First-principles data

- HfY₂MgO₆ in P2₁/c, neutral vacancy on the magnesium sublattice (V(Mg)), 40-atom cell: DFT (r2SCAN) cell spin magnetic moment 2 μ_B, maximum spin magnetic moment on a single atom 0.308 μ_B